According to DFT (r2SCAN), an AgSrBa₂(100) slab (Pnma) (d_slab = 4.2 Å) has an electronic density of states near the Fermi level (within about 0.2 eV) of 1.144 states/eV per atom.
At the MGGAC level, a Ga₃IrMg₃Ge₂(10-10) slab (P-62m) (d_slab = 17.7 Å) shows an electronic density of states near the Fermi level (within about 0.2 eV) of 0.344 states/eV per atom.
According to BEEF-vdW, the (010) surface of Sc2NiAs (Amm2) (3.7 Å film) has an electronic density of states near the Fermi level (within about 0.2 eV) of 1.169 states/eV per atom.
According to SCAN+rVV10, an Al₂Au₈Mg(110) slab (C2/m) (d_slab = 7.7 Å) (remark: doubtful) has an electronic density of states near the Fermi level (within about 0.2 eV) of 0.285 states/eV per atom.
At the HLE17 level, a (001)-cut slab of Zr₃As₂ (approximately 10 Å thick, with Ta on the outermost Zr sites) shows an electronic density of states near the Fermi level (within about 0.2 eV) of 0.805 states/eV per atom.
According to DFT (r2SCAN), an AgPt₅Ca₆(010) slab (Cmmm) (d_slab = 22.0 Å) (remark: doubtful: the k-mesh, or the interpolation on it, may be too coarse) has an electronic density of states near the Fermi level (within about 0.2 eV) of 0.178 states/eV per atom.
According to DFT (LDA), a Pd₂Si(111) slab (Fm-3m) (d_slab = 13.1 Å) has an electronic density of states near the Fermi level (within about 0.2 eV) of 0.433 states/eV per atom.
According to hybrid DFT (HSE06), Ba2CuZn (Amm2) has an electronic density of states near the Fermi level (within about 0.2 eV) of 0.676 states/eV per atom and an average electron speed at the Fermi level of 4.116 10⁵ m/s.
According to hybrid DFT (HSE06), a La₂AsSe(110) slab (P4/mmm) (d_slab = 12.1 Å) (remark: doubtful) has an electronic density of states near the Fermi level (within about 0.2 eV) of 0.254 states/eV per atom.
According to DFT-PBEsol, a Zn₅Sc₆Si(010) slab (Cmmm) (d_slab = 7.0 Å) has an electronic density of states near the Fermi level (within about 0.2 eV) of 0.868 states/eV per atom.
According to HISS, Al₄CoSc₂Ge₂ (I4/mmm) has an electronic density of states near the Fermi level (within about 0.2 eV) of 0.181 states/eV per atom.
According to HSE12, a SnTiSb(010) slab (Fddd) (d_slab = 12.1 Å) has an electronic density of states near the Fermi level (within about 0.2 eV) of 0.390 states/eV per atom.
According to DFT (r2SCAN), a NiPt₅GeSi₂(100) slab (I-4m2) (d_slab = 5.8 Å) (remark: doubtful: the cell's symmetry or starting geometry may have kept it from a lower structure) has an electronic density of states near the Fermi level (within about 0.2 eV) of 0.372 states/eV per atom.
According to DFT-PBEsol, the (010) surface of Sc6NiGa5 (Cmmm) (13.9 Å film) has an electronic density of states near the Fermi level (within about 0.2 eV) of 0.678 states/eV per atom.
At the mBEEF level, a Cu₃Ag(001) slab (Imma) (d_slab = 14.7 Å) (remark: doubtful) shows an electronic density of states near the Fermi level (within about 0.2 eV) of 0.287 states/eV per atom.
At the DFT (r2SCAN) level, a CoRhSrAs₂(100) slab (I-4m2) (d_slab = 5.9 Å) shows an electronic density of states near the Fermi level (within about 0.2 eV) of 0.651 states/eV per atom.